First-principles data

At the r2SCAN+D3(BJ)-ATM level, ordered Sr₀.₅Ca₀.₅In₂O₄ in F4̄3m, cubic shows an electron effective mass of 0.31 mₑ.

At the r2SCAN meta-GGA level, Cs2I2S5O in Cm shows an electron effective mass of 0.39 mₑ.

At the SCAN level, K2AgIrCl6 in P-3m1 shows an electron effective mass of 1.26 mₑ.

According to MS0, ordered Mg₀.₅Cd₀.₅Se₀.₅Te₀.₅ in R3m, rhombohedral has an electron effective mass of 0.15 mₑ.

According to MGGAC, YCd₂AsO₆ in R3, rhombohedral has an electron effective mass of 0.31 mₑ.

At the r2SCAN meta-GGA level, Lu2S2Te in Immm (remark: doubtful) shows an electron effective mass of 0.35 mₑ.

According to r2SCAN meta-GGA, ordered In₀.₄Ga₀.₂Al₀.₄Sb in Imm2, orthorhombic has an electron effective mass of 0.05 mₑ.

At the DFT-LDA level, ordered Cs₀.₂₅Na₀.₂₅K₀.₅I in P2/m, monoclinic shows an electron effective mass of 0.31 mₑ.

According to LMBJ, Cd2ZnSe2Te in I-4m2 has an electron effective mass of 0.16 mₑ.

According to N12, ZnGa₂Te₂Se₂ in C2, monoclinic (remark: doubtful) has an electron effective mass of 0.21 mₑ.

At the r2SCAN-L level, BeHgMgSe₃ in Imm2, orthorhombic shows an electron effective mass of 0.16 mₑ.

According to DFT-LDA, PbCd₄TeSe₄ in Cm, monoclinic has an electron effective mass of 0.31 mₑ.

At the r2SCAN meta-GGA level, Cd₂Zn₅S₄Se₃ in R3m, rhombohedral shows an electron effective mass of 0.16 mₑ.

According to r2SCAN meta-GGA, ordered In₀.₄Ga₀.₄Al₀.₂N in I4̄m2, tetragonal has an electron effective mass of 0.14 mₑ.

At the r2SCAN+SOC level, CsNa₂SbSe₂S₂ in Fmm2, orthorhombic shows an electron effective mass of 0.95 mₑ.

At the DFT (PBEsol) level, NaLaIn₂I₆ in R3, rhombohedral (remark: doubtful) shows an electron effective mass of 2.56 mₑ.